DFT results

We ran r2SCAN+D3(BJ)-ATM+SOC on MgScCu2Ag2 (Imm2) and found that its calculated VBM–CBM gap is 0.0 eV.
We ran optB86b-vdW on LaPtNAs (P4/nmm) and found that its density of states within about 0.2 eV of the Fermi energy is 0.496 states/eV per atom.